According to HSE06 hybrid DFT, a regular Si-Si bond with added H and OH near the interface of SiO2 on Si0.5Ge0.5(001) strained to Si (at a depth of 1.6 Å in the Si0.5Ge0.5 from interface 1) (remark: one site in one model; a lower structure may be missing; its depth differs with its charge; not checked against measurements) has an E_pass with H2 and O2 molecules, E_F at midgap of Si0.5Ge0.5, negative means exothermic of -2.66 eV and a passivation reaction energy (negative if exothermic) from H2O (Fermi level at mid-gap of Si0.5Ge0.5) of -0.04 eV.

At the HISS level, an O vacancy with added H and OH near the interface of GeO2 on Ge(001) (within non-crystalline GeO2, 0.4 Å from interface no. 1) (remark: one site in one model; a lower structure may be missing; not checked against measurements) shows a passivation energy relative to molecular H2 and O2, E_F at Ge mid-gap, negative when exothermic of -3.58 eV and a passivation reaction energy (negative if exothermic) from H2O (Fermi level at mid-gap of Ge) of -0.82 eV.